Calculated properties

Calculations on the band of the rock of CH3 bonded to N (the higher in wavenumber of 2 such; 3 modes per cell) at the reacting site before the step O-H* + O-Hf(NEtMe)3* → (O)2Hf(NEtMe)2* + HNEtMe (earlier: Hf(NEtMe)4 binds at O-H and loses NEtMe as HNEtMe) on amorphous SiO2 with 4.1 OH/nm² (1.5 nm² supercell) with r²SCAN+rVV10 (remark: such values missed their lab check in r2SCAN+rVV10; one small patch, and a learned potential made the glass) yield an intensity-weighted ⟨ν̃_harm⟩ of 1241 cm-1. Calculations on the band of the wag of SiH2 bonded to two Si (one mode per cell) at the reacting site before the step H* + H* → H2(g) (with one atom from each of two neighbouring top atoms that aren't dimerised (SiH-H and GeH-H); each site atom also has an outer H) on Si(001)-2x1 with a chemisorbed H layer (2.4 nm² supercell) with rev-vdW-DF2 yield a harm. freq. of 629 cm-1. Calculations on the band of the bend of OH bonded to two Hf (the higher in wavenumber of 2 such; one mode per cell) at the reacting site before the step OH* + aniline → NHPh* + H2O on hydroxylated monoclinic HfO2(-111) with terminal and bridging OH densities of 2.3 and 2.3 nm⁻² respectively (1.3 nm² supercell) with rev-vdW-DF2 (remark: such values missed their lab check in r2SCAN+rVV10) yield a harm. freq. of 1080 cm-1.